- Ti2VC2 in C2/m: DFT (r2SCAN) (remark: metallic, and in good metals electrons carry most of the heat) K/μ 1.48, longitudinal acoustic velocity 8.73 km/s, shear sound velocity 5.21 km/s, vm 5.77 km/s, Debye temperature (ΘD) 760 K, κL,min 2.1 W/m-K
- C9H10BrNO4S in P-1: r2SCAN+rVV10 valence-band separation Ev1 − Ev2 0.25 eV
- YMo₂Ge₂C in #123: DFT (r2SCAN) ΔEf -0.4 eV per atom
- CsKMg₂P₂ in #99: r2SCAN+rVV10 me* (∥ ab) 0.29 m_e, electron m* (∥ c) 0.37 m_e